Simulation summary

Task: estimate the RPBE result for a (112) slab of Y2Zn3Si (yttrium zinc silicide) (space group Pmc2_1) (remark: on the second side of (112), next to Si, Y and Zn).
Answer: dissociative adsorption barrier of gas-phase N2 (RPBE) 0.52 eV and E_ads(dissociated N2, adjacent fragments, RPBE) -1.08 eV

Q: What does r²SCAN give for Lu17Al6CrO36 (lutetium aluminum chromium oxide) (space group P1)?
A: The formation energy per atom is -3.63 eV per atom.

Task: estimate the r²SCAN result for a (001) slab of Y2Si (yttrium silicide) (space group Cmcm).
Answer: workfunction 3.33 eV

Task: estimate the r²SCAN result for ilmenite magnesium metastannate.
Answer: high-frequency dielectric constant ε∞ (r2SCAN) 3.56

Q: What does r²SCAN, against HSE06's band edges give for Sn on W's site in WO3 (space group Pbcm)?
A: The donor transition level below the conduction band minimum is 1.81 eV, the defect acceptor level above the valence band edge is 1.09 eV, the distance of the deepest charge transition level from the closer band edge is 1.09 eV, the defect PL peak position is 0.98 eV and the classical capture barrier is 0.20 eV.

Task: estimate the RPA on RPBE's orbitals, for r²SCAN's lowest face result for Tc2Al (space group I4/mmm).
Answer: γ_RPA 2.80 J/m^2

Task: estimate the band alignment (HSE06, as a correction to r²SCAN+U+rVV10) result for a (111) slab of MgMo2O4 (magnesium molybdenum oxide) (space group Fd-3m) (remark: about 1.5 eV less on a face of like energy).
Answer: HSE06 CBO vs. GaAs at the lowest-energy facet 2.97 eV

Task: estimate the r²SCAN+rVV10 result for CaMgS2 (calcium magnesium sulfide) (space group R-3m).
Answer: volume 20.0 Å³/atom

Task: estimate the r²SCAN result for Ba2Sb2O7(110) (space group Imma) (remark: with the H2O split).
Answer: energy of adsorption of H2O -2.26 eV

Task: estimate the r²SCAN+rVV10 result for Cu4SnP10 (space group R3m).
Answer: volume 17.8 Å³/atom

Q: What does DD-RSH-CAM with spin-orbit coupling give for MgCdGe2As4 (space group I-4)?
A: The calculated band-gap energy is 1.18 eV.

Task: estimate the r²SCAN result for ZrTi3N4 (zirconium titanium nitride) (space group R-3m).
Answer: formation energy per atom -1.91 eV per atom